Calculated properties

## an As dangling bond (backed by two Ga and one In) with added F near the interface of Al2O3 on In0.5Ga0.5As(110), 1.0 Å into the In0.5Ga0.5As from interface 2, the lower (110) face of In0.5Ga0.5As against Al2O3
r2SCAN results
remark: one site in one model; a metastable level in HSE06; a lower structure may be missing; the passivant doesn't stay bonded at the defect; the defect moves or rebonds away from this site; its depth differs with its charge; the same calculation in HSE06 missed its lab check
transition level above valence band of In0.5Ga0.5As (-1/-2): 0.02 eV